Task: estimate the TASK result for β-tungsten monoboride (Cmcm, orthorhombic) (remark: not checked against measurements).
Answer: ρλ along the a axis at constant λ 9.22 ×10⁻¹⁶ Ω m², ρ₀λ product along b (constant mean free path approximation) 7.77 ×10⁻¹⁶ Ω m², ρ₀λ product along c (constant mean free path approximation) 5.67 ×10⁻¹⁶ Ω m² and product of bulk resistivity and electron mean free path, averaged over current directions, with constant mean free path 7.26 ×10⁻¹⁶ Ω m²